Q: What does r2SCAN+U give for Li5Mn2CrO8 in C2/m?
A: The nearest neighbours (Mn–O) is 1.89 Å, the nearest neighbours (Cr–O) is 1.97 Å and the nearest neighbours (Li–O) is 2.02 Å.